Task: estimate the PBE result for the (0001) face of Ni3Sn-type InTi3 (7.1-Å-thick slab) (remark: doubtful: it includes the strain energy of another functional's geometry).
Answer: surface energy per unit area 1.73 J/m²

Task: estimate the MS2 result for the (001) face of rock-salt RbCl (Fm-3m, No. 225) (10.0-Å-thick slab) (remark: doubtful: it includes the strain energy of another functional's geometry).
Answer: surface energy per unit area 0.12 J/m²

Q: What does r²SCAN give for the (11-20) face of trigonal TiZrHfN3 (P3m1, No. 156) (4.7-Å-thick slab)?
A: The surface energy per unit area is 2.96 J/m².

Task: estimate the PBE result for the (010) face of orthorhombic VTiSi4 (Amm2, No. 38) (6.9-Å-thick slab).
Answer: surface energy per unit area 1.80 J/m²

Q: What does r²SCAN give for the (100) face of orthorhombic FeMgF4 (Cmmm, No. 65) (6.7-Å-thick slab)?
A: The surface energy per unit area is 0.65 J/m².

Q: What does SevenNet-l3i5 (machine-learned potential) give for the (11-20) face of rhombohedral Al4CoRu (R-3m, No. 166) (6.1-Å-thick slab)?
A: The surface energy per unit area is 1.28 J/m².

Task: estimate the MACE-MPA-0 (machine-learned potential) result for the (010) face of monoclinic SnCuAg2 (Pm, No. 6) (16.0-Å-thick slab).
Answer: surface energy per unit area 0.61 J/m²

Task: estimate the PBE+D2 result for the (001) face of rock-salt MgO (10.5-Å-thick slab) (remark: doubtful: it includes the strain energy of another functional's geometry).
Answer: surface energy per unit area 1.29 J/m²
Experimentally, it has a surface energy of 1.2 J/m² (rock-salt, (001) face).

Task: estimate the PBE result for the (100) face of tetragonal Mn2CaGe2 (I4/mmm, No. 139) (7.9-Å-thick slab) (remark: doubtful: it includes the strain energy of another functional's geometry).
Answer: surface energy per unit area 1.51 J/m²

Task: estimate the r2SCAN+D3(BJ)-ATM result for the (100) surface of ZrAgZnC2 (I-4m2) (6.1 Å film).
Answer: surface energy per unit area 0.96 J/m²

Task: estimate the PET-MAD-S 1.6 (machine-learned potential) result for the (001) face of monoclinic Zn2As3I (C2/c, No. 15) (15.4-Å-thick slab).
Answer: surface energy per unit area 0.80 J/m²

Q: What does PW91 give for the (11-20) surface of HfWC (P3m1) (7.7 Å film) (remark: doubtful: it includes the strain energy of another functional's geometry)?
A: The surface energy per unit area is 3.04 J/m².

Q: What does LDA give for the (11-20) face of rhombohedral AlGa2In2As5 (R3m, No. 160) (4.2-Å-thick slab) (remark: doubtful: it includes the strain energy of another functional's geometry)?
A: The surface energy per unit area is 0.60 J/m².

Q: What does PBE give for the (001) face of fcc Zn (3.8-Å-thick slab) (remark: doubtful: it includes the strain energy of another functional's geometry)?
A: The surface energy per unit area is 0.77 J/m².
When Zn (hcp, P63/mmc) is measured, the mean surface energy is 0.8 J/m².

Q: What does rev-vdW-DF2 give for the (100) face of tetragonal Al4CuRu (I422, No. 97) (8.9-Å-thick slab) (remark: doubtful: it includes the strain energy of another functional's geometry)?
A: The surface energy per unit area is 1.76 J/m².

Q: What does PET-OMAD-S+D3(BJ) (machine-learned potential) give for the (110) face of monoclinic TaAlO4 (C2/m, No. 12) (3.6-Å-thick slab)?
A: The surface energy per unit area is 1.09 J/m².

Task: estimate the PBEsol result for the (111) face of Cu3Au-type LiAu3 (9.2-Å-thick slab).
Answer: surface energy per unit area 1.01 J/m²

Task: estimate the PBEsol result for the (100) face of tetragonal SnCuO2 (I4mm, No. 107) (7.7-Å-thick slab).
Answer: surface energy per unit area 0.58 J/m²

Task: estimate the PET-OMAD-S (machine-learned potential) result for the (11-20) surface of Hg5Se2Te3 (R3m) (9.0 Å film).
Answer: surface energy per unit area 0.14 J/m²

Task: estimate the PBEsol result for the (10-10) surface of Sc2In (P63/mmc) (8.6 Å film).
Answer: surface energy per unit area 1.42 J/m²

Q: What does PBE give for the (11-20) surface of TiNbAlC (P-6m2) (7.6 Å film) (remark: doubtful: it includes the strain energy of another functional's geometry)?
A: The surface energy per unit area is 2.55 J/m².

Q: What does PET-OMat-S (machine-learned potential) give for the (110) face of tetragonal ZnAuLa2 (P4/mmm, No. 123) (5.4-Å-thick slab)?
A: The surface energy per unit area is 0.67 J/m².

Task: estimate the PBE result for the (001) face of rutile TiO2 (P4_2/mnm, No. 136) (7.4-Å-thick slab).
Answer: surface energy per unit area 1.57 J/m²
In the lab, TiO2 (rutile, P42/mnm) shows a mean surface energy of 2.2 J/m² (calorimetry).

Q: What does PBE give for the (11-20) face of trigonal Pb3S2Se (P-3m1, No. 164) (4.2-Å-thick slab)?
A: The surface energy per unit area is 0.20 J/m².